Computed values

- AgRuNi2C (P4/mmm): AM05 enthalpy of formation 0.2 eV/atom
- Cu2HgIn2Se5 (Cm): MACE-MPA-0+D3(BJ) (machine-learned potential) enthalpy of formation -0.4 eV/atom
- titanium triselenide (Cmcm): mBEEF (remark: doubtful: it includes the strain energy of another functional's geometry) enthalpy of formation -0.8 eV/atom
- MnGeS4 (C2/m): hybrid DFT (HSE06) (remark: doubtful: it includes the strain energy of another functional's geometry) enthalpy of formation -0.4 eV/atom
- La6Sn3Se2 (I4/mmm): hybrid DFT (HSE06) (remark: doubtful: it includes the strain energy of another functional's geometry) enthalpy of formation -1.1 eV/atom
- TiRuNi3Co3 (Amm2): DFT (r2SCAN) (remark: doubtful) enthalpy of formation 0.0 eV/atom
- Sc2Ti2BiSb (Cmmm): hybrid DFT (HSE06) (remark: doubtful: it includes the strain energy of another functional's geometry) enthalpy of formation -0.6 eV/atom
- B5P2BiSb2 (R3m): vdW-DF3-opt1 (remark: doubtful: it includes the strain energy of another functional's geometry) enthalpy of formation 0.3 eV/atom
- SrAg2SiTe3Se (P1): DFT (PBEsol) enthalpy of formation -0.5 eV/atom
- calcium peroxide (I4/mmm): AM05 (remark: doubtful: it includes the strain energy of another functional's geometry) enthalpy of formation -1.8 eV/atom; vs measured: formation enthalpy -157.5 kcal/mol (CaC2 type, 298 K)
- TiTa2Fe3 (P4/mmm): DFT (PBEsol) enthalpy of formation -0.3 eV/atom
- Mg2Al (Pnma): DFT (LDA) (remark: doubtful: it includes the strain energy of another functional's geometry) enthalpy of formation 0.0 eV/atom
- Ba2PtPdGe4 (Amm2): DFT (PBEsol) enthalpy of formation -0.7 eV/atom
- Ba2Mg4Au2ZnCd (P4mm): hybrid DFT (HSE06) enthalpy of formation -0.4 eV/atom
- V2RhPt (P4/mmm): AM05 (remark: doubtful: it includes the strain energy of another functional's geometry) enthalpy of formation -0.5 eV/atom
- Ta5W4Co (P4/mmm): hybrid DFT (HSE06) enthalpy of formation 0.0 eV/atom